Q: What does DFT (LDA) give for a (10-10)-oriented surface of AuLiH2 (No. 166) (9.1 Å thick film) (remark: doubtful: it includes the strain energy of another functional's geometry)?
A: The surface energy is 0.68 J/m2.

Q: What does DFT-HSE06 give for a neutral oxygen monovacancy (site 4 of 4) in TiSi3O8 (No. 143) (36-atom host supercell)?
A: The mean outward shift of the defect site's first shell of neighbours is -0.334 Å and the largest shift of a host atom is 0.392 Å.

Q: What does DFT-r2SCAN give for Ag2BaO2 (No. 141)?
A: The onset of strong absorption (10 per μm) is 2.763 eV, the reflectance at 589 nm is 19.70 %, the refractive index at 589 nm is 2.596, the extinction coefficient at 589 nm is 0.001, the refractive index at 193 nm is 1.735 and the extinction coefficient at 193 nm is 1.097.

Q: What does DFT-PBEsol give for CuRhIrSc3 (No. 12)?
A: The formation energy is -0.77 eV/atom.

Task: estimate the LDA+SOC result for a neutral Pb vacancy (next to 2 Se and 4 Te) in Pb7S2Se2Te3 (P-1) (28-atom cell, from the pure elements) (remark: doubtful: it includes the strain energy of another functional's geometry).
Answer: formation energy 2.05 eV

Q: What does DFT-PBEsol give for Ga2Ni2LaMg (No. 164) (remark: without LO-TO splitting)?
A: The highest zone-center phonon is 306 cm-1.

Q: What does OFR2 give for a neutral S vacancy (site 1 of 4) in TaNb2MoS8 (Pmm2) (24-atom cell) (remark: doubtful: the average over energy may be far from the value at the Fermi level itself, and can even change the other way)?
A: The density of states within about 0.4 eV of the Fermi level is 0.528 states/eV per atom.

Task: estimate the PET-OMat-S (machine-learned potential) result for La5InSe4 (I4/m).
Answer: volume 29.9 Å³/atom

Task: estimate the DFT-r2SCAN result for a substitutional silver impurity at the rhodium site in Rh2IrHf (No. 123) (1 in every 16 substituted).
Answer: density of states within about 0.4 eV of the Fermi level 0.763 states/eV per atom

Q: What does DFT-PBEsol give for Sc2SiO5 (No. 141)?
A: The hole mass (harmonic mean over directions) is 1.712 m_e, the shear modulus (Hill average) is 91.92 GPa, the Young's modulus (Hill average) is 234.4 GPa, the elastic constant C11 is 348.9 GPa, the elastic constant C12 is 120.9 GPa and the elastic constant C13 is 111.4 GPa.

Task: estimate the DFT (LDA) result for Ti4SiN2 (Cmcm).
Answer: calculated band gap 0.00 eV

Task: estimate the DFT-PBEsol result for a (100)-oriented surface of InCu8 (No. 139) (7.8 Å thick film).
Answer: surface energy 1.67 J/m2

Q: What does DFT-PBEsol give for a substitutional lead impurity at the yttrium site in VYO3 (No. 62) (1 in every 8 substituted)?
A: The density of states within about 0.4 eV of the Fermi level is 0.473 states/eV per atom, the spin polarisation near the Fermi level is 96.12 %, the net spin moment of the cell is 15 μB and the largest spin moment on one atom is 1.356 μB.

Q: What does DFT-PBEsol give for Ag2RaSiSe4 (No. 23)?
A: The lowest optical phonon at the zone centre (negative if imaginary) is 26.85 cm⁻¹.

Q: What does r2SCAN+SOC give for the (10-10) surface of Sc3PtZn3Si2 (P-62m) (22.5 Å film) (remark: doubtful: it includes the strain energy of another functional's geometry)?
A: The surface energy is 1.63 J/m2.

Task: estimate the PET-OMat-S (machine-learned potential) result for a (001)-oriented surface of V3B3C (No. 63) (7.4 Å thick film).
Answer: surface energy 3.35 J/m2

Task: estimate the HSE12 result for the (110) surface of Cu2HgGeS2Se2 (Fmm2) (8.4 Å film).
Answer: calculated band gap 0.37 eV

Q: What does MVS give for a neutral lanthanum monovacancy in LaOH (No. 166) (24-atom host supercell)?
A: The net spin moment of the cell is 1.002 μB and the largest spin moment on one atom is 0.048 μB.

Q: What does HSE03 give for a (110)-oriented surface of AlMo4Nb5 (No. 123) (6.9 Å thick film)?
A: The density of states within about 0.2 eV of the Fermi level is 0.838 states/eV per atom.

Task: estimate the DFT-r2SCAN result for a (110)-oriented surface of NbP2 (No. 12) (9.0 Å thick film).
Answer: work function 5.08 eV

Task: estimate the optB88-vdW result for a (101)-oriented surface of IrFe5 (No. 123) (10.7 Å thick film).
Answer: density of states within about 0.2 eV of the Fermi level 1.058 states/eV per atom, spin polarisation near the Fermi level -8.43 % and largest spin moment on one atom 3.108 μB

Q: What does PBEsol+DMFT give for a neutral tin monovacancy (site 1 of 2) in Sn3Pd12Sc (No. 123) (32-atom host supercell)?
A: The largest lasting moment of a d shell in the paramagnet is 0.022 μB and the largest instantaneous moment of a d shell is 0.656 μB.

Q: What does r2SCAN+D3(BJ) give for a two-dimensional structure of Mo3Nb2Se10 (No. 8) (2-layer slab)?
A: The density of states within about 0.2 eV of the Fermi level is 0.216 states/eV per atom.

Task: estimate the B3LYP result for ordered LiSrAs0.75P0.25 (No. 6) (remark: doubtful: it includes the strain energy of another functional's geometry).
Answer: energy of mixing from LiSrAs and LiSrP in the Pnma structure 2.091 meV/atom